First-principles data

formula & symmetry & theory & remark & ΔH$_{mix}$ relative to MnB$_{2}$ (P6/mmm) and WB$_{2}$ (P6/mmm) [meV/atom] \\
\hline
MnWB$_{4}$ & Immm & optB88-vdW & doubtful: it includes the strain energy of another functional's geometry & -5.336 \\